Calculations on CuBiTe3 (copper bismuth telluride) (Cmc2_1, #36) with PBEsol yield a ΔEf of -0.06 eV atom⁻¹.
Calculations on Zn3SSeTe (Imm2, #44) (ε_[010] = -3%, uniaxial) with PET-MAD-S 1.6 (machine-learned potential) yield an average volume per atom of 23.1 A^3/atom.
Calculations on C4H10F4GeS2 (P2_1/c, #14) with r²SCAN+D3(BJ) yield a calculated energy gap of 5.01 eV.
With HSE06, we obtain for H8Co3P2O12 (P2_1/c, #14) a maximum site-projected spin moment of 2.715 μ_B.